Simulation summary

- monoclinic Bi2Ti2O7 (bismuth pyrotitanate) in C2/m, (110) facet, film thickness 5.6 Å: LDA EA 4.77 eV
- Nb2In5 in P4/mbm: PBEsol heat of formation -0.08 eV atom⁻¹
- LaNiCuAl2 in P4/nmm, (100) surface, 8.4 Å film: PBEsol theoretical energy gap 0.00 eV
- TiGeO4 in P21212, Ga substituting for Ge, 1 in 8: PET-OMat-S (machine-learned potential) substitutional energy 0.57 eV
- tetragonal Mg2Sc3Cu in P4/mmm, (110) facet, film thickness 9.2 Å: LDA electronic density of states near the Fermi level (within about 0.2 eV) 1.241 states/eV per atom
- tetragonal Zr2AgIn in P4/mmm, (110) facet, film thickness 8.8 Å: HISS (remark: doubtful: it includes the strain energy of another functional's geometry) surface energy 1.57 J/m²
- Rb3AuI2 in I4/mmm, (100) surface, 10.2 Å film: HSE06 EA 1.68 eV
- hexagonal Mg3Ir2PdIn3 in P-62m, (10-10) facet, film thickness 13.3 Å: r2SCAN electronic density of states near the Fermi level (within about 0.2 eV) 0.401 states/eV per atom
- monoclinic ordered MoSe0.5Te1.5 in C2/m, sheet, 2 layers thick: r2SCAN valence band maximum below the vacuum level 5.24 eV
- MoNb2W5 in Cmcm: PET-OMat-S (machine-learned potential) heat of formation -0.04 eV atom⁻¹
- monoclinic Ga4TeSeS2 in Cm: LDA volume per atom 23.4 Å³ per atom
- trigonal Mg3RhPt2 in P-3m1: r2SCAN+SOC electronic density of states near the Fermi level (within about 0.4 eV) 0.234 states/eV per atom
- Sc6P3As2Sb in P-1, Hf substituting for Sc (next to 2 As, 3 P and 1 Sb), 1 in 18: r2SCAN+SOC (remark: doubtful: it includes the strain energy of another functional's geometry) substitutional energy 0.45 eV
- stannite Cu2ZnSiTe4 in I-42m, substitutional vanadium impurity at the Zn site, 1 in every 5 substituted: r2SCAN substitutional energy 0.90 eV
- cubic MgIrRhAl in F-43m: TASK (remark: doubtful) electronic density of states near the Fermi level (within about 0.4 eV) 0.295 states/eV per atom
- MnPd2Ga in P4/mmm, Zn substituting for Pd, 1 in 16: PBEsol+DMFT maximum long-time d-shell magnetic moment in the paramagnetic phase 3.827 μ_B, largest equal-time local magnetic moment of any d shell 3.923 μ_B
- trigonal In5GaSe4S2 in P3m1, point defect V(S)^{×} (site 2 of 2), 36-atom host supercell: HSE06+D3(BJ) theoretical maximum bandgap in the neighbourhood of the Fermi energy 1.058 eV, theoretical E_gap (HOMO-LUMO) 1.058 eV
- rhombohedral GaAl2BAs4 in R3m, point defect Ge(Ga), 1 in every 4 substituted: r2SCAN a-axis length 3.882 Å, lattice constant c 38.11 Å, mean distance between the dopant and its 4 nearest neighbours 2.450 Å, atomic volume change ΔΩ/Ω_0 0.505 %
- rhombohedral Mg2Zn3Se4Te in R3m: SOGGA volume per atom 24.8 Å³ per atom
- tetragonal Ti4VGa5 in P4/mmm, (110) facet, film thickness 3.9 Å: PBEsol work function Φ 4.01 eV
- monoclinic PtPdTeSe3 in Pc: PBEsol minimum nearest-neighbour distance 2.405 Å
- hexagonal Ni2Ge (dinickel germanide) in P63/mmc, point defect Ga(Ni) (11-fold site), 1 in every 24 substituted: HSE06 electronic density of states near the Fermi level (within about 0.4 eV) 0.362 states/eV per atom
- monoclinic InTeS in P21/c, (010) facet, film thickness 10.4 Å: HSE12 theoretical energy gap 1.63 eV
- monoclinic NbVO5 in C2/m, point defect Sn(Nb), 1 in every 6 substituted: r2SCAN total magnetization of the cell 1 μ_B, largest local magnetic moment (spin contribution) 0.588 μ_B
- monoclinic Cd3O2S in Cc, point defect Au(Cd) (next to 3 O), 1 in every 18 substituted: r2SCAN (remark: doubtful: a label or description may not fit the structure that was computed) mean distance between the dopant and its 3 nearest neighbours 2.218 Å
- orthorhombic Cd3Se2Te in Fdd2, (010) facet, film thickness 13.2 Å: mTASK EA 3.29 eV
- tetragonal TiV14W12 in I4/mmm: HSE06 electronic density of states near the Fermi level (within about 0.4 eV) 0.867 states/eV per atom
- Ba2IrO4 in P4/mmm: HSE06 (remark: not the ground state) a-axis length 6.077 Å, lattice constant c 3.632 Å
- triclinic PtGe2 (platinum digermanide) in P-1, point defect Pt(Ge)^{×} (site 1 of 2), 36-atom host supercell: r2SCAN average outward displacement of the defect's nearest neighbors 0.003 Å, largest displacement magnitude among host-lattice atoms 0.417 Å
- rhombohedral Ra2AsI in R-3m, point defect V(I)^{×}, 28-atom host supercell: r2SCAN+D3(BJ) theoretical maximum bandgap in the neighbourhood of the Fermi energy 0.657 eV, theoretical E_gap (HOMO-LUMO) 0.313 eV
- pyroxene-type BiGaO3: PBEsol volume per atom 13.8 Å³ per atom
- trigonal Mg3Y3RhPd2 in P31m, point defect V(Pd)^{×}, relative to the pure elements, supercell of 27 atoms: PBEsol formation energy 2.30 eV